At the r²SCAN level, the (010) YSn₂ surface [Cmcm, No. 63] shows a surface energy of 0.95 J/m².
At the HSE06+D3 level, Cs₂GeSe₃ [C2/m, No. 12] shows a calculated least direct gap of 2.83 eV, a calculated band gap with spin-orbit coupling of 2.68 eV, a density of 4.46 g/cm³ and an energy above competing phases of -33 meV/atom. Measurements on Cs2GeSe3 (monoclinic) find a density of 4.248 g/cm³ (X-ray density).
At the HSE level, K₃SbO₄ [P2/c, No. 13] shows a calculated band gap of 3.72 eV.
According to HSE, Ag₁₆Hg₇TiSi₈O₃₂ [P1, No. 1] has a calculated least direct gap of 1.63 eV.
At the r²SCAN level, wurtzite carborundum (remark: or more) shows an electrons' least distance to the next band, among the states near their edge of 5.00 eV and an electrons' distance to the next band at their edge of 5.00 eV.
At the HSE level, RuVTe₃ [P2₁/m, No. 11] shows a calculated band gap of 0.00 eV.
At the r2SCAN+rVV10 level, ZrBi [Fm3̄m, No. 225] shows a shear modulus of 36 GPa and a Young's modulus of 95 GPa.
At the r²SCAN level, Ti₁₆GaSi₃₁ [C2, No. 5] shows a net magnetic moment of 0.00 μB per atom.
According to r²SCAN, the (103̄) HfNb₆Mo₂ surface [C2/m, No. 12] has a surface energy of 2.55 J/m².
At the r²SCAN level, Nb6Co16Ge7 [Fm-3m] shows a shear modulus of 111 GPa and a Young's modulus of 283 GPa.
At the HSE06+D3 level, CuCd₂AlTe₄ [Pmn2₁, No. 31] shows a calculated band gap of 2.05 eV.
According to HSE, Ruddlesden-Popper dibarium stannate has a calculated band gap of 4.36 eV.
At the GGA-PBEsol level, the (010) Zr₃SiO surface [Cmcm, No. 63] shows a work function of 3.58 eV.
At the r2SCAN+rVV10 level, Y₅NiS₄ [C2/m, No. 12] shows an elongation of the equilibrium shape of 1.02, a flatness of the equilibrium shape of 1.03, a mean surface energy of the equilibrium shape of 1.023 J/m², a formation energy of a 5 nm particle of -1.726 eV per atom and a sphericity of the equilibrium shape of 0.85.
According to r²SCAN, Bi7WSi8O28 [P1] has a formation energy of -2.23 eV per atom.
At the HSE level, CuSbS [Pnma, No. 62] shows a calculated least direct gap of 0.64 eV and a calculated band gap with spin-orbit coupling of 0.58 eV.
At the RPBE level, the (101̄1) Sc₁₂ZrAl₃ surface [P6̄m2, No. 187] (remark: on the second side of (10−11), next to Sc) shows a barrier to splitting adsorbed N2 in RPBE of 0.45 eV and an energy of N2's fragments side by side in RPBE of -5.64 eV.
According to the study of doping limits (r2SCAN, against HSE06's band edges), β-Ca₃Al₂N₄ has a n-type doping limit below the conduction-band bottom of 0.72 eV and a p-type doping limit above the valence-band top of 0.36 eV.
According to r²SCAN, PuIn₅ [Cmmm, No. 65] has a formation energy of -0.25 eV per atom.
At the a fit to the RPA's screening (on r2SCAN's bands) level, Bi₄O₇ [P1̄, No. 2] shows an inverse range of the screening of 1.30 Å⁻¹.
At the r2SCAN+rVV10 level, Er₄GeSe₃ [I4/mmm, No. 139] shows a volume of 23.1 Å³ per atom.
According to HSE, Ag₈InGa₇O₁₆ [R3̄m, No. 166] has a net magnetic moment of 0.00 μB per atom.
According to an optimally tuned hybrid (PBE-based, with a spin-orbit correction), cadmium metastannate (CdSnO₃) [Pnma, No. 62] has a calculated excess of the least direct gap over the band gap, by the optimally tuned hybrid of 0.00 eV.
At the r2SCAN+rVV10 level, potassium wolframate (K₂WO₄) [Pnma, No. 62] shows a net magnetic moment of 0.00 μB per atom.